crystal & case & functional & remark & result \\
\hline
aqueous-phase deprotonation reaction [Pt(C2H7NO)(H2O)2]²⁺ → [Pt(C2H6NO)(H2O)2]⁺ + H⁺ & ligand, in any protonation state: ethanolamine & r2SCAN-D4/SMD//B3LYP-D4 with 12 explicit outer waters & the same calculation in ωB97M-V/SMD missed its lab check; the method's mean absolute error on like measurements is 2.6 log units & pKa value at 25 °C 1.6 \\
reaction [Cr(SO4)(H2O)5]⁺(aq) ⇌ [Cr(SO4)(OH)(H2O)4](aq) + H⁺(aq) & ligand, in any protonation state: sulfate & PBE0-D3(BJ)/SMD//B3LYP-D4 with no outer waters and a literature proton hydration energy & the same calculation in ωB97M-V/SMD missed its lab check; the method's mean absolute error on like measurements is 4.1 log units & pKa value at 25 °C 1.4 \\
the aqueous equilibrium [MoO2(HPO4)(OH)(H2O)2]⁻ ⇌ [MoO3(HPO4)]²⁻ + 2 H2O + H⁺ & ligand, in any protonation state: phosphate & r2SCAN-D4/SMD//B3LYP-D4 with no outer waters and a literature proton hydration energy & the same calculation in ωB97M-V/SMD missed its lab check; the method's mean absolute error on like measurements is 4.0 log units & pKa value at 25 °C 3.5 \\
aqueous-phase deprotonation reaction [La(C4H5O6)(H2O)7]²⁺ → [La(C4H4O6)(H2O)7]⁺ + H⁺ & ligand, in any protonation state: L-tartrate & PBE0-D3(BJ)/SMD//B3LYP-D4 with no outer waters and a literature proton hydration energy & the same calculation in ωB97M-V/SMD missed its lab check; the method's mean absolute error on like measurements is 4.1 log units & pKa value at 25 °C 1.4 \\
the aqueous equilibrium [Y(C6H4O2)(H2O)7]⁺ ⇌ [Y(C6H4O2)(OH)(H2O)5] + H2O + H⁺ & ligand, in any protonation state: catecholate & PBE0-D3(BJ)/SMD//B3LYP-D4 with no outer waters and a literature proton hydration energy & the same calculation in ωB97M-V/SMD missed its lab check; the method's mean absolute error on like measurements is 4.1 log units & pKa value at 25 °C 8.9 \\
the aqueous equilibrium [Ce(C10H12N2O8)(H2O)2]⁻ ⇌ [Ce(C10H12N2O8)(OH)]²⁻ + H2O + H⁺ & ligand, in any protonation state: ethylenediaminetetraacetate & ωB97M-V/SMD//B3LYP-D4 with no outer waters and a literature proton hydration energy & this method missed its lab check; the method's mean absolute error on like measurements is 4.1 log units & pKa value at 25 °C 12.1; standard reaction Gibbs energy at 25 °C 69.3 kJ/mol \\
the aqueous equilibrium [Ge(C2H4NO2)2(OH)2] + H2O ⇌ [Ge(C2H4NO2)2(OH)3]⁻ + H⁺ & ligand, in any protonation state: glycinate & r2SCAN-D4/SMD//B3LYP-D4 with 12 explicit outer waters & the same calculation in ωB97M-V/SMD missed its lab check; the method's mean absolute error on like measurements is 2.6 log units & pKa value at 25 °C 9.8 \\
formation of [La(C2O4)(H2O)6]⁺(aq) from [La(C2HO4)(H2O)7]²⁺(aq) with release of H⁺ and H2O into solution & ligand, in any protonation state: oxalate & PBE0-D3(BJ)/SMD//B3LYP-D4 with 12 explicit outer waters & the same calculation in ωB97M-V/SMD missed its lab check; the method's mean absolute error on like measurements is 2.2 log units & pKa value at 25 °C -2.3 \\
aqueous-phase deprotonation reaction [Au(HSO4)(H2O)3]²⁺ → [Au(HSO4)(OH)(H2O)2]⁺ + H⁺ & ligand, in any protonation state: sulfate & ωB97M-V/SMD//B3LYP-D4 with no outer waters and a literature proton hydration energy & this method missed its lab check; the method's mean absolute error on like measurements is 4.1 log units & pKa value at 25 °C -18.4; standard reaction Gibbs energy at 25 °C -105.2 kJ/mol \\
H⁺ release from aqueous [Pt(C2HO4)(H2O)3]⁺ with elimination of H2O to form dissolved [Pt(C2O4)(H2O)2] & ligand, in any protonation state: oxalate & r2SCAN-D4/SMD//B3LYP-D4 with no outer waters and a literature proton hydration energy & the same calculation in ωB97M-V/SMD missed its lab check; the method's mean absolute error on like measurements is 4.0 log units & pKa value at 25 °C -7.7 \\
aqueous equilibrium [Cu(C10H13N2O8)(H2O)]²⁻ ⇌ [Cu(C10H12N2O8)(H2O)]³⁻ + H⁺ & ligand, in any protonation state: ethylenediaminetetraacetate & ωB97M-V/C-PCM//B3LYP-D4 with no outer waters and a literature proton hydration energy & the same calculation in ωB97M-V/SMD missed its lab check & pKa value at 25 °C 10.4 \\
the aqueous equilibrium [Y(C5H7O2)(H2O)6]²⁺ ⇌ [Y(C5H7O2)(OH)(H2O)5]⁺ + H⁺ & ligand, in any protonation state: acetylacetonate & ωB97M-V/SMD//B3LYP-D4 with 12 explicit outer waters & this method missed its lab check; the method's mean absolute error on like measurements is 1.6 log units & pKa value at 25 °C 7.6; standard reaction Gibbs energy at 25 °C 43.2 kJ/mol \\